First-principles data

trigonal CaSrNCl [P-3m1] by SG4 -> elastic-constant Debye temperature TD 372.1 K
cubic InRhZrMg [F-43m] by LDA -> V/N 18 A^3/atom
rhombohedral AlZnScO4 [R3m], -3.6% [0001] uniaxial strain by PBEsol -> strain energy 10.00 meV per atom, σ (uniaxial, tension positive) -7.896 GPa
orthorhombic Li2KAs [Pmmn] by Hartree-Fock -> V/N 25 A^3/atom
rhombohedral PbSrF4 [R-3m] by PBEsol -> static dielectric constant ε0 16
monoclinic In2Cu2SeSTe2 [C2] by HISS -> computed energy gap 1.4 eV
hexagonal IrLaSb [P63/mmc] by optB88-vdW -> computed energy gap 0.0 eV
tetragonal TiYO [P4/nmm] by rSCAN -> DOS near EF (about ±0.2 eV) 0.888 states/eV per atom
trigonal InCaNaF6 [P3] by SevenNet-0 (machine-learned potential) -> V/N 12 A^3/atom
Ruddlesden-Popper Sr2TiO4 [I4/mmm], +3% shear strain between [100] and [001] by r²SCAN -> strain energy 2.780 meV per atom, shear stress τ 2.182 GPa
monoclinic WNb6 [C2/m] by HSE06 -> formation energy 0.0 eV atom⁻¹
rhombohedral Zn3Pb2S2Se3 [R3m] by WC -> V/N 27 A^3/atom
tetragonal Al2In2NAs3 [P-4m2] by PBEsol+D3(BJ)-ATM -> V/N 21 A^3/atom
tetragonal Ga2ScYN4 [P4mm], using the YScIn2N4 cell parameters by MACE-MPA-0 (machine-learned potential) -> softest optical mode frequency at q = 0 (negative if unstable) -283.9 cm^-1
tetragonal Ni3Y2P4 [P-4m2] by PBEsol -> V/N 15 A^3/atom
Au2Sb [P63/mmc] by LDA -> V/N 21 A^3/atom
W2Mo3 [I4/mmm] by PBEsol -> V/N 15 A^3/atom
tetragonal Ta2Se [P4/nmm], (001) in-plane biaxial strain of +2% by SCAN+rVV10 -> DOS near EF (about ±0.2 eV) 0.527 states/eV per atom, strain energy 15.48 meV per atom, ⟨σ∥⟩ (tension positive) 6.780 GPa
Bi2S2BrI [Pmm2] by SG4 -> electron band mass 0.20 mₑ
trigonal Lu2BaO3 [P-3m1] by HSE06 -> computed energy gap 0.0 eV
orthorhombic HgCaBaSb2 [Cmc21] by HSE06 -> computed minimum direct band gap 0.656 eV
rhombohedral Ge4SSeTe2 [R-3m] by LDA -> c44 71.14 GPa, ν (Hill average) 0.193, aggregate compressional wave velocity VP 4.641 km/s, polycrystalline transverse sound velocity 2.862 km/s, elastic-constant Debye temperature TD 333.0 K
monoclinic Sn2Be2PAs3 [C2] by HSE06 -> V/N 21 A^3/atom
orthorhombic InScN2 [Pmma] by PBEsol -> softest optical mode frequency at q = 0 (negative if unstable) 63.22 cm^-1
tetragonal PbZnBeSiAs4 [I-4] by r²SCAN -> V/N 23 A^3/atom
K4H3F [I4/mmm] by PBEsol (remark: without LO-TO splitting) -> top zone-centre optical mode 636 cm^-1
CdHgZn2S4 [R3m] by Stillinger-Weber (force field) (remark: without LO-TO splitting) -> top zone-centre optical mode 451 cm^-1
monoclinic Al3V2 [C2/m], +1% [001] uniaxial strain by r²SCAN (remark: without LO-TO splitting) -> top zone-centre optical mode 374 cm^-1
rock-salt titanium monocarbide, +1.5% [001] uniaxial strain by PBEsol -> c-axis resistivity–mean free path product 23.20 10⁻¹⁶ Ω m², strain energy 3.205 meV per atom, σ (uniaxial, tension positive) 6.911 GPa, mean Fermi speed 5.590 10⁵ m/s
rhombohedral ScLaAsTe [R3m] by r²SCAN -> 300 K lattice-scattering resistivity in the basal plane 50.53 uOhm cm, phonon-limited resistivity along the c axis at room temperature 194.9 uOhm cm, λ 0.385, electron MFP at room temperature 3.747 nm
rhombohedral Al3Ga2P2As3 [R3m] by GFN1-xTB (tight binding) (remark: without LO-TO splitting) -> top zone-centre optical mode 418 cm^-1
monoclinic CrCoCu2O4 [C2/m], (001) in-plane biaxial strain of +1.2% by r²SCAN (remark: doubtful: the run may have ended in a false, metastable or unconverged electronic or spin state) -> highest Γ-point phonon frequency of the simulation cell 727.4 cm^-1, max. atomic spin moment ms 2.536 μB, strain energy 88.77 meV per atom, ⟨σ∥⟩ (tension positive) -3.078 GPa